Calculated properties

* CaSb₂Zr (No. 166), using the CaZrBi₂ cell parameters: BLYP mean density of states in a window of roughly ±0.2 eV centred on EF 0.240 states/eV per atom, mean carrier speed at the Fermi energy 4.529 10⁵ m/s
* GePt₄Si (No. 187), at 6 GPa: revPBE mean density of states in a window of roughly ±0.2 eV centred on EF 0.477 states/eV per atom
* Cl₈MnNa₆ (No. 225), +3% uniaxial strain parallel to [110]: PBEsol maximum local spin moment 4.337 μB, energy relative to the unstrained structure 1.887 meV/atom, axial stress under uniaxial loading (tensile positive) 0.863 GPa
* LaSi₂ (No. 213), using the SrSi₂ cell parameters: r²SCAN mean density of states in a window of roughly ±0.4 eV centred on EF 0.713 states/eV per atom, elastic stiffness constant C11 -64.14 GPa, elastic stiffness constant C12 130.9 GPa, elastic stiffness constant C44 14.08 GPa